Calculated properties

clean (100) surface of silicon with p(2×2) ordering of buckled dimers, surface Si atom (bonded to 3 Si, and to F of the adsorbate; 0.3 Å below the adsorbate-free surface's top heavy atom) beside reacted SiF4 (split into F3Si (on Si) and F (on Si)), θ = 0.85 nm⁻² / r2SCAN ΔSCF on r2SCAN+rVV10 geometries (remark: its lab check passed, but had no case like this; other products may be lower) / Si 2p3/2 XPS binding energy referred to the vacuum level of the surface before adsorption and calibrated to a single measured peak 105.41 eV / silicon 2p3/2 core-electron binding energy shift (ΔCEBE) from the same level in the substrate 1.17 eV / Si 2p3/2 BE shift from the substrate line (initial-state part only) 0.75 eV / final-state relaxation term in BE(Si 2p3/2) − BE(substrate Si 2p3/2) 0.42 eV